DFT results

Ta (Im-3m), pure shear stress on the (123) plane in the [11-1] direction by r²SCAN → shortest Ta–Ta bond length at peak stress among bonds present in the unstrained crystal 2.83 Å, max. Ta-Ta interatomic distance at max. stress (zero-strain neighbor list) 3.42 Å